Simulation summary

## Na5EuNbP4 in Cc
r2SCAN+U results
average europium spin moment with its induced spin polarisation included: 6.98 Bohr magnetons

## Ca2CrVO6 in P2_1/c, monoclinic
DFT (r2SCAN) results
average chromium spin moment with its induced spin polarisation included: 2.89 Bohr magnetons